Calculated properties

tetragonal LiAlS2 (I-42d, tetragonal); hybrid DFT (HSE06); cell volume per atom 19.7 Å3/atom
tetragonal K3Na2AuO2Te (P-4m2, tetragonal); DFT (PBEsol); ΘD (elastic) 201.4 K
monoclinic Nb2Se3 (P2_1/m, monoclinic), (100)-plane biaxial strain: +3.6%, cell clamped out of plane; MACE-MPA-0 (machine-learned potential); E(ε) − E(0) 26.47 meV atom⁻¹; half-trace of the in-plane stress tensor (compression negative) 5.260 GPa
Pd6In2SnSb (P-6m2); GAM; electronic density of states near the Fermi level (within about 0.2 eV) 0.549 states/eV per atom